First-principles data

TlV3O8 [P21/m] by r²SCAN -> mean on site force constant (Tl) 22 N/m, mean on site force constant (V) 612 N/m, mean on site force constant (O) 254 N/m
FeGaTeO6 [P-31c] by r²SCAN+U -> mean on site force constant (Fe) 180 N/m, mean on site force constant (Ga) 294 N/m, mean on site force constant (Te) 738 N/m, mean on site force constant (O) 241 N/m
rock-salt YP [Fm-3m] by r²SCAN -> mean on site force constant (Y) 130 N/m, mean on site force constant (P) 128 N/m
Sc(TeO3)F [Pnna] by r²SCAN -> mean on site force constant (Sc) 259 N/m, mean on site force constant (Te) 469 N/m, mean on site force constant (O) 213 N/m, mean on site force constant (F) 104 N/m
YPd3S4 [Pm-3n] by r²SCAN -> mean on site force constant (Y) 53 N/m, mean on site force constant (Pd) 155 N/m, mean on site force constant (S) 150 N/m
ZnCoO3 [C2/c] by r²SCAN+U -> mean on site force constant (Zn) 181 N/m, mean on site force constant (Co) 502 N/m, mean on site force constant (O) 251 N/m
Ca3Ga3SbSi2O14 [P321] by r²SCAN -> mean on site force constant (Ca) 104 N/m, mean on site force constant (Ga) 376 N/m, mean on site force constant (Sb) 643 N/m, mean on site force constant (Si) 745 N/m, mean on site force constant (O) 282 N/m
Ba2BiMnS5 [Cmc21] by r²SCAN+rVV10 -> mean on site force constant (Ba) 73 N/m, mean on site force constant (Bi) 100 N/m, mean on site force constant (Mn) 147 N/m, mean on site force constant (S) 79 N/m
Rb3Sc3HfSe8 [R-3m] by r²SCAN+rVV10 -> mean on site force constant (Rb) 36 N/m, mean on site force constant (Sc) 116 N/m, mean on site force constant (Hf) 145 N/m, mean on site force constant (Se) 102 N/m
InAlVF6 [P312] by r²SCAN+U -> mean on site force constant (In) 23 N/m, mean on site force constant (Al) 379 N/m, mean on site force constant (V) 252 N/m, mean on site force constant (F) 133 N/m
KLiZnO2 [C2/m] by r²SCAN -> mean on site force constant (K) 48 N/m, mean on site force constant (Li) 97 N/m, mean on site force constant (Zn) 180 N/m, mean on site force constant (O) 148 N/m
AgMgF3 [Pnma] by r²SCAN -> mean on site force constant (Ag) 53 N/m, mean on site force constant (Mg) 195 N/m, mean on site force constant (F) 101 N/m